[PBEsol] Ga2AlN2P in P63mc, C substituting for P, 1 in 6: energy of substitution = 0.3 eV
[r2SCAN-L] In3BN4 in P-43m, neutral H in an interstitial position, 64-atom cell, from the pure elements (remark: doubtful: it includes the strain energy of another functional's geometry): formation energy E_f = -0.5 eV